Crystal; Space group; System; Method; Result
ZrSeTe; -; nanosheet, +2% biaxial strain in its plane; PBE; "ΔE vs. the undeformed cell 5.998 meV atom⁻¹; average in-plane stress σ2D (+ tensile, − compressive) 1.146 N/m"
GaAl4As5 (gallium aluminum arsenide); #44; -; PET-MAD-S 1.6+D3(BJ) (machine-learned potential); average volume per atom 22.6 Å³ per atom